First-principles data

Be + Cu system (two neutral atoms in free space), lowest electronic state found by scalar-relativistic r²SCAN → energy of the second-lowest electron configuration found relative to the lowest at r = 0.125 Å 0.95 eV, energy of the second-lowest electron configuration found relative to the lowest at r = 0.15 Å 0.77 eV, energy of the second-lowest electron configuration found relative to the lowest at r = 0.2 Å 0.39 eV, energy of the second-lowest electron configuration found relative to the lowest at r = 0.25 Å 0.22 eV, energy of the second-lowest electron configuration found relative to the lowest at r = 0.3 Å 0.22 eV, energy of the second-lowest electron configuration found relative to the lowest at r = 0.35 Å 0.28 eV
an isolated pair of neutral Be and Lu atoms, lowest electronic state found by scalar-relativistic r²SCAN → energy of the second-lowest electron configuration found relative to the lowest at r = 2.2 Å 0.27 eV, energy of the second-lowest electron configuration found relative to the lowest at r = 2.4 Å 0.09 eV
I + Bi system (two neutral atoms in free space), lowest electronic state found by scalar-relativistic r²SCAN → energy of the second-lowest electron configuration found relative to the lowest at r = 1.3 Å 1 eV
C + V system (two neutral atoms in free space), lowest electronic state found by scalar-relativistic r²SCAN → energy of the second-lowest electron configuration found relative to the lowest at r = 1.4 Å 0.48 eV
an isolated pair of neutral Kr and Hf atoms, lowest electronic state found by scalar-relativistic r²SCAN → energy of the second-lowest electron configuration found relative to the lowest at r = 3 Å 0.04 eV, energy of the second-lowest electron configuration found relative to the lowest at r = 3.25 Å 0.02 eV
Si + K system (two neutral atoms in free space), lowest electronic state found by scalar-relativistic r²SCAN → energy of the second-lowest electron configuration found relative to the lowest at r = 0.15 Å 0.42 eV, energy of the second-lowest electron configuration found relative to the lowest at r = 0.2 Å 0.54 eV, energy of the second-lowest electron configuration found relative to the lowest at r = 0.25 Å 0.44 eV, energy of the second-lowest electron configuration found relative to the lowest at r = 0.3 Å 0.31 eV, energy of the second-lowest electron configuration found relative to the lowest at r = 0.4 Å 0.17 eV, energy of the second-lowest electron configuration found relative to the lowest at r = 0.7 Å 0.61 eV
B + Os system (two neutral atoms in free space), lowest electronic state found by scalar-relativistic r²SCAN → energy of the second-lowest electron configuration found relative to the lowest at r = 1.5 Å 0.09 eV
Ne + Ni system (two neutral atoms in free space), lowest electronic state found by scalar-relativistic r²SCAN → energy of the second-lowest electron configuration found relative to the lowest at r = 2.4 Å 0.08 eV, energy of the second-lowest electron configuration found relative to the lowest at r = 2.6 Å 0.05 eV
N + Mg system (two neutral atoms in free space), lowest electronic state found by scalar-relativistic r²SCAN → energy of the second-lowest electron configuration found relative to the lowest at r = 0.2 Å 0.32 eV, energy of the second-lowest electron configuration found relative to the lowest at r = 0.25 Å 0.57 eV, energy of the second-lowest electron configuration found relative to the lowest at r = 0.3 Å 0.46 eV, energy of the second-lowest electron configuration found relative to the lowest at r = 0.35 Å 0.21 eV, energy of the second-lowest electron configuration found relative to the lowest at r = 0.4 Å 0.29 eV, energy of the second-lowest electron configuration found relative to the lowest at r = 1.3 Å 0.22 eV
an isolated pair of neutral He and Ir atoms, lowest electronic state found by scalar-relativistic r²SCAN → energy of the second-lowest electron configuration found relative to the lowest at r = 1.4 Å 0.95 eV, energy of the second-lowest electron configuration found relative to the lowest at r = 1.5 Å 0.50 eV, energy of the second-lowest electron configuration found relative to the lowest at r = 1.6 Å 0.13 eV, energy of the second-lowest electron configuration found relative to the lowest at r = 1.8 Å 0.10 eV, energy of the second-lowest electron configuration found relative to the lowest at r = 2 Å 0.03 eV, energy of the second-lowest electron configuration found relative to the lowest at r = 2.4 Å 0.02 eV
an isolated pair of neutral O and Tc atoms, lowest electronic state found by scalar-relativistic r²SCAN → energy of the second-lowest electron configuration found relative to the lowest at r = 0.45 Å 0.05 eV, energy of the second-lowest electron configuration found relative to the lowest at r = 0.5 Å 0.15 eV, energy of the second-lowest electron configuration found relative to the lowest at r = 0.6 Å 0.95 eV, energy of the second-lowest electron configuration found relative to the lowest at r = 1.1 Å 0.99 eV, energy of the second-lowest electron configuration found relative to the lowest at r = 1.2 Å 0.64 eV, energy of the second-lowest electron configuration found relative to the lowest at r = 1.3 Å 0.41 eV
S + Xe system (two neutral atoms in free space), lowest electronic state found by scalar-relativistic r²SCAN → energy of the second-lowest electron configuration found relative to the lowest at r = 0.25 Å 0.34 eV, energy of the second-lowest electron configuration found relative to the lowest at r = 0.3 Å 0.96 eV, energy of the second-lowest electron configuration found relative to the lowest at r = 0.35 Å 0.48 eV, energy of the second-lowest electron configuration found relative to the lowest at r = 0.5 Å 0.47 eV, energy of the second-lowest electron configuration found relative to the lowest at r = 0.9 Å 0.59 eV, energy of the second-lowest electron configuration found relative to the lowest at r = 2.4 Å 0.67 eV
N + Mn system (two neutral atoms in free space), lowest electronic state found by scalar-relativistic r²SCAN → energy of the second-lowest electron configuration found relative to the lowest at r = 1.3 Å 0.24 eV, energy of the second-lowest electron configuration found relative to the lowest at r = 1.4 Å 0.17 eV
homonuclear pair of neutral palladium atoms in isolation, lowest electronic state found by scalar-relativistic r²SCAN → energy of the second-lowest electron configuration found relative to the lowest at r = 0.45 Å 0.01 eV, energy of the second-lowest electron configuration found relative to the lowest at r = 0.5 Å 0.66 eV, energy of the second-lowest electron configuration found relative to the lowest at r = 0.6 Å 0.78 eV, energy of the second-lowest electron configuration found relative to the lowest at r = 0.7 Å 0.03 eV, energy of the second-lowest electron configuration found relative to the lowest at r = 0.8 Å 0.39 eV, energy of the second-lowest electron configuration found relative to the lowest at r = 0.9 Å 0.01 eV
Li + Ge system (two neutral atoms in free space), lowest electronic state found by scalar-relativistic r²SCAN → energy of the second-lowest electron configuration found relative to the lowest at r = 1.2 Å 0.93 eV, energy of the second-lowest electron configuration found relative to the lowest at r = 1.3 Å 0.49 eV, energy of the second-lowest electron configuration found relative to the lowest at r = 1.4 Å 0.01 eV, energy of the second-lowest electron configuration found relative to the lowest at r = 1.5 Å 0.44 eV, energy of the second-lowest electron configuration found relative to the lowest at r = 1.6 Å 0.84 eV
Al + Rh system (two neutral atoms in free space), lowest electronic state found by scalar-relativistic r²SCAN → energy of the second-lowest electron configuration found relative to the lowest at r = 0.25 Å 0.94 eV, energy of the second-lowest electron configuration found relative to the lowest at r = 0.3 Å 0.75 eV, energy of the second-lowest electron configuration found relative to the lowest at r = 0.35 Å 0.62 eV, energy of the second-lowest electron configuration found relative to the lowest at r = 0.4 Å 0.19 eV, energy of the second-lowest electron configuration found relative to the lowest at r = 0.45 Å 0.01 eV, energy of the second-lowest electron configuration found relative to the lowest at r = 0.5 Å 0.48 eV
Mo + In system (two neutral atoms in free space), lowest electronic state found by scalar-relativistic r²SCAN → energy of the second-lowest electron configuration found relative to the lowest at r = 2.6 Å 0.03 eV
Zn + Mo system (two neutral atoms in free space), lowest electronic state found by scalar-relativistic r²SCAN → energy of the second-lowest electron configuration found relative to the lowest at r = 1.4 Å 0.23 eV, energy of the second-lowest electron configuration found relative to the lowest at r = 1.5 Å 0.16 eV, energy of the second-lowest electron configuration found relative to the lowest at r = 1.6 Å 0.50 eV, energy of the second-lowest electron configuration found relative to the lowest at r = 1.8 Å 0.07 eV, energy of the second-lowest electron configuration found relative to the lowest at r = 2 Å 0.58 eV
Ir + Hg system (two neutral atoms in free space), lowest electronic state found by scalar-relativistic r²SCAN → energy of the second-lowest electron configuration found relative to the lowest at r = 2.4 Å 0.13 eV, energy of the second-lowest electron configuration found relative to the lowest at r = 2.6 Å 0.09 eV
an isolated pair of neutral H and Ga atoms, lowest electronic state found by scalar-relativistic r²SCAN → energy of the second-lowest electron configuration found relative to the lowest at r = 0.05 Å 0.27 eV, energy of the second-lowest electron configuration found relative to the lowest at r = 0.07 Å 0.27 eV, energy of the second-lowest electron configuration found relative to the lowest at r = 0.1 Å 0.25 eV, energy of the second-lowest electron configuration found relative to the lowest at r = 0.125 Å 0.28 eV, energy of the second-lowest electron configuration found relative to the lowest at r = 0.15 Å 0.34 eV, energy of the second-lowest electron configuration found relative to the lowest at r = 0.2 Å 0.47 eV
Mg + Rh system (two neutral atoms in free space), lowest electronic state found by scalar-relativistic r²SCAN → energy of the second-lowest electron configuration found relative to the lowest at r = 0.6 Å 0.03 eV, energy of the second-lowest electron configuration found relative to the lowest at r = 0.8 Å 0.68 eV, energy of the second-lowest electron configuration found relative to the lowest at r = 0.9 Å 0.08 eV, energy of the second-lowest electron configuration found relative to the lowest at r = 1 Å 0.58 eV, energy of the second-lowest electron configuration found relative to the lowest at r = 1.5 Å 0.26 eV, energy of the second-lowest electron configuration found relative to the lowest at r = 1.6 Å 0.26 eV
O + Ti system (two neutral atoms in free space), lowest electronic state found by scalar-relativistic r²SCAN → energy of the second-lowest electron configuration found relative to the lowest at r = 0.4 Å 0.15 eV, energy of the second-lowest electron configuration found relative to the lowest at r = 0.45 Å 0.82 eV, energy of the second-lowest electron configuration found relative to the lowest at r = 0.6 Å 0.65 eV, energy of the second-lowest electron configuration found relative to the lowest at r = 0.7 Å 0.07 eV, energy of the second-lowest electron configuration found relative to the lowest at r = 0.8 Å 0.73 eV, energy of the second-lowest electron configuration found relative to the lowest at r = 1.2 Å 0.26 eV
Ca + Lu system (two neutral atoms in free space), lowest electronic state found by scalar-relativistic r²SCAN → energy of the second-lowest electron configuration found relative to the lowest at r = 1.5 Å 0.68 eV, energy of the second-lowest electron configuration found relative to the lowest at r = 1.6 Å 0.67 eV, energy of the second-lowest electron configuration found relative to the lowest at r = 1.8 Å 0.11 eV, energy of the second-lowest electron configuration found relative to the lowest at r = 2 Å 0.24 eV, energy of the second-lowest electron configuration found relative to the lowest at r = 2.2 Å 0.41 eV, energy of the second-lowest electron configuration found relative to the lowest at r = 2.4 Å 0.62 eV
Pd + W system (two neutral atoms in free space), lowest electronic state found by scalar-relativistic r²SCAN → energy of the second-lowest electron configuration found relative to the lowest at r = 1 Å 0.38 eV, energy of the second-lowest electron configuration found relative to the lowest at r = 1.1 Å 0.05 eV, energy of the second-lowest electron configuration found relative to the lowest at r = 1.2 Å 0.27 eV, energy of the second-lowest electron configuration found relative to the lowest at r = 1.3 Å 0.03 eV, energy of the second-lowest electron configuration found relative to the lowest at r = 1.4 Å 0.18 eV, energy of the second-lowest electron configuration found relative to the lowest at r = 1.5 Å 0.18 eV
an isolated pair of neutral Al and Zr atoms, lowest electronic state found by scalar-relativistic r²SCAN → energy of the second-lowest electron configuration found relative to the lowest at r = 1.6 Å 0.13 eV, energy of the second-lowest electron configuration found relative to the lowest at r = 1.8 Å 0.43 eV, energy of the second-lowest electron configuration found relative to the lowest at r = 2 Å 0.04 eV, energy of the second-lowest electron configuration found relative to the lowest at r = 2.2 Å 0.32 eV, energy of the second-lowest electron configuration found relative to the lowest at r = 2.4 Å 0.56 eV
an isolated pair of neutral K and Tl atoms, lowest electronic state found by scalar-relativistic r²SCAN → energy of the second-lowest electron configuration found relative to the lowest at r = 0.45 Å 0.39 eV, energy of the second-lowest electron configuration found relative to the lowest at r = 0.5 Å 0.44 eV, energy of the second-lowest electron configuration found relative to the lowest at r = 0.6 Å 0.43 eV, energy of the second-lowest electron configuration found relative to the lowest at r = 0.7 Å 0.96 eV, energy of the second-lowest electron configuration found relative to the lowest at r = 1.8 Å 0.98 eV, energy of the second-lowest electron configuration found relative to the lowest at r = 2 Å 0.89 eV
Be + Sc system (two neutral atoms in free space), lowest electronic state found by scalar-relativistic r²SCAN → energy of the second-lowest electron configuration found relative to the lowest at r = 1.2 Å 0.59 eV, energy of the second-lowest electron configuration found relative to the lowest at r = 1.3 Å 0.64 eV, energy of the second-lowest electron configuration found relative to the lowest at r = 1.4 Å 0.42 eV, energy of the second-lowest electron configuration found relative to the lowest at r = 1.5 Å 0.15 eV, energy of the second-lowest electron configuration found relative to the lowest at r = 1.6 Å 0.02 eV, energy of the second-lowest electron configuration found relative to the lowest at r = 1.8 Å 0.25 eV
Sc + Hg system (two neutral atoms in free space), lowest electronic state found by scalar-relativistic r²SCAN → energy of the second-lowest electron configuration found relative to the lowest at r = 2.8 Å 0.07 eV
an isolated pair of neutral Ti and V atoms, lowest electronic state found by scalar-relativistic r²SCAN → energy of the second-lowest electron configuration found relative to the lowest at r = 0.3 Å 0.75 eV, energy of the second-lowest electron configuration found relative to the lowest at r = 0.35 Å 0.79 eV, energy of the second-lowest electron configuration found relative to the lowest at r = 0.4 Å 0.44 eV, energy of the second-lowest electron configuration found relative to the lowest at r = 0.45 Å 0.10 eV, energy of the second-lowest electron configuration found relative to the lowest at r = 0.5 Å 0.26 eV, energy of the second-lowest electron configuration found relative to the lowest at r = 0.9 Å 0.85 eV
Mn + Ga system (two neutral atoms in free space), lowest electronic state found by scalar-relativistic r²SCAN → energy of the second-lowest electron configuration found relative to the lowest at r = 0.5 Å 0.78 eV, energy of the second-lowest electron configuration found relative to the lowest at r = 0.6 Å 0.64 eV, energy of the second-lowest electron configuration found relative to the lowest at r = 0.7 Å 0.55 eV, energy of the second-lowest electron configuration found relative to the lowest at r = 0.8 Å 0.71 eV, energy of the second-lowest electron configuration found relative to the lowest at r = 1.1 Å 0.11 eV, energy of the second-lowest electron configuration found relative to the lowest at r = 1.2 Å 0.23 eV
Cr + Te system (two neutral atoms in free space), lowest electronic state found by scalar-relativistic r²SCAN → energy of the second-lowest electron configuration found relative to the lowest at r = 1.2 Å 0.32 eV, energy of the second-lowest electron configuration found relative to the lowest at r = 1.3 Å 0.53 eV, energy of the second-lowest electron configuration found relative to the lowest at r = 1.4 Å 0.50 eV, energy of the second-lowest electron configuration found relative to the lowest at r = 1.5 Å 0.10 eV, energy of the second-lowest electron configuration found relative to the lowest at r = 1.6 Å 0.38 eV, energy of the second-lowest electron configuration found relative to the lowest at r = 1.8 Å 0.73 eV
an isolated pair of neutral Ca and Pd atoms, lowest electronic state found by scalar-relativistic r²SCAN → energy of the second-lowest electron configuration found relative to the lowest at r = 0.35 Å 0.25 eV, energy of the second-lowest electron configuration found relative to the lowest at r = 0.45 Å 0.85 eV, energy of the second-lowest electron configuration found relative to the lowest at r = 0.5 Å 0.04 eV, energy of the second-lowest electron configuration found relative to the lowest at r = 0.6 Å 0.23 eV